{"compound": "amorphous HfO2 with 6.7 OH per nm²", "system": "N atom (in C7H11HfN; bonded to 2 C and Hf, and to Hf of the surface) of the adsorbed product of the step O-H* + O-Hf(C5H5)(NMe2)2* → (O)2Hf(C5H5)(NMe2)* + HNMe2 (earlier: HfCp(NMe2)3 binds at O-H and loses NMe2 as HNMe2), coverage 0.84 per nm²", "method": "PBEsol ΔSCF on r2SCAN+rVV10 geometries", "remark": "not checked against measurements; one small patch, and a learned potential made the glass; the product may have lower forms", "N 1s core-level shift (CLS) vs. N bonded to 2 C and Hf in gas-phase CpHf(NMe2)3, averaged over 3 such atoms [eV]": -0.47}